First-principles data

Pt$_6$Cu$_5$Sb, thin film exposing the (001) face, slab thickness of about 12 Å, surface indexed in the ordered cell | vdW-DF-C09 | work function: 5.2 eV
tetragonal PdCu$_2$ in I4/mmm, tetragonal, (001)-oriented surface, thickness t = 8.9 Å | DFT-LDA (remark: doubtful) | work function: 4.8 eV
VTaCSe2, Br substituting for Se (next to 3 Ta) in a sheet, 5.56% Br | HSE06 hybrid DFT (remark: doubtful) | work function: 4.7 eV
NbW2Mo3 in Cmmm, (100) surface, 9.0 Å film | DFT (PBEsol) | work function: 4.7 eV
LaPt2Ga in P63/mmc, (10-10) surface, 15.2 Å film | HISS | work function: 3.6 eV
Fe2Ge in I4/mmm, (001) surface, 11.6 Å film | HISS | work function: 3.8 eV
monoclinic La$_3$Au$_2$Si$_4$ in C2/m, monoclinic, (110)-oriented surface, thickness t = 7.9 Å | HSE12 | work function: 3.1 eV
UOS in P4/nmm, (100) surface, 9.4 Å film | TASK (remark: doubtful) | work function: 4.2 eV
SiP2, Se substituting for P (site 2 of 4) in a sheet, 1 in 32 | HSE06 hybrid DFT (remark: doubtful) | work function: 4.3 eV
Au4InSn2 in Pbam, (010) surface, 10.4 Å film | HSE06 hybrid DFT | work function: 4.4 eV
trigonal TiMo$_2$ in P-3m1, trigonal, (0001)-oriented surface, thickness t = 8.3 Å | r2SCAN meta-GGA | work function: 3.8 eV
tetragonal YCuBC in P4/nmm, tetragonal, (100)-oriented surface, thickness t = 5.3 Å | r2SCAN meta-GGA | work function: 3.7 eV
tetragonal YNiZnSi$_2$ in I-4m2, tetragonal, (100)-oriented surface, thickness t = 5.9 Å | DFT-LDA | work function: 4.2 eV
Ca$_5$Ag$_4$Zn, thin film exposing the (101) face, film thickness ~7 Å, {510}-oriented with respect to the parent cubic axes | N12 | work function: 3.0 eV
orthorhombic AgCuAu$_2$Sn$_2$ in Immm, orthorhombic, (001)-oriented surface, thickness t = 20.3 Å | DFT-LDA | work function: 4.8 eV
magnesium diboride, thin film exposing the (10-11) face, thickness ≈ 11 Å, Au substituted for the outermost Mg | HSE06 hybrid DFT | work function: 4.4 eV
orthorhombic hafnium monoboride in Cmcm, orthorhombic, (001)-oriented surface, thickness t = 11.2 Å | HSEsol | work function: 3.3 eV
trigonal HfZr$_2$C$_3$ in P-3m1, trigonal, (10-10)-oriented surface, thickness t = 14.2 Å | DFT-LDA | work function: 3.9 eV
trigonal nickel diselenide in P-3m1, trigonal, atomically thin sheet, 2 ML | TASK | work function: 5.0 eV
Zr4N5 in I4/m, (100) surface, 10.8 Å film | HSE06 hybrid DFT | work function: 2.2 eV
hexagonal MoRu$_7$ in P-6m2, hexagonal, (11-20)-oriented surface, thickness t = 4.1 Å | HSE06 hybrid DFT | work function: 4.2 eV
Mg2La2Sb2N in I4/mmm, (100) surface, 9.1 Å film | vdW-DF3-opt2 | work function: 3.6 eV
tetragonal Ti$_4$CrN$_5$ in I4/mmm, tetragonal, (110)-oriented surface, thickness t = 8.4 Å | DFT (PBEsol) (remark: not the ground state) | work function: 3.1 eV
monoclinic Nb$_2$MoSe$_6$ in C2/m, monoclinic, atomically thin sheet, 1L | rev-vdW-DF2 | work function: 5.3 eV
hexagonal Zr$_2$Ga in P6$_3$/mmc, hexagonal, (10-10)-oriented surface, thickness t = 4.2 Å | r2SCAN meta-GGA | work function: 3.7 eV
Ti4AuAsN2 in P-6m2, (11-20) surface, 6.1 Å film | r2SCAN meta-GGA | work function: 3.6 eV
LaYRhCu in F-43m, (110) surface, 9.9 Å film | HSE06 hybrid DFT | work function: 2.7 eV
monoclinic HfTiMo$_2$N$_4$ in C2/m, monoclinic, (010)-oriented surface, thickness t = 5.8 Å | DFT (PBEsol) | work function: 3.2 eV
cubic barium hexaboride in Pm-3m, cubic, (110)-oriented surface, thickness t = 12.0 Å | DFT (PBEsol) | work function: 4.7 eV; vs expt.: BaB6 (Pm-3m): work function = 3.45 eV (Richardson work function, thermionic emission)
orthorhombic MgSc$_3$In in Cmcm, orthorhombic, (010)-oriented surface, thickness t = 10.3 Å | r2SCAN meta-GGA | work function: 3.1 eV
Mg$_2$Ag$_2$In, thin film exposing the (100) face, film thickness ~8 Å, plane indexed on the ordered lattice, Au replacing the outermost Ag atoms | r2SCAN meta-GGA | work function: 4.0 eV
monoclinic Mo$_2$P$_3$As in Cm, monoclinic, (010)-oriented surface, thickness t = 4.7 Å | r2SCAN meta-GGA | work function: 4.3 eV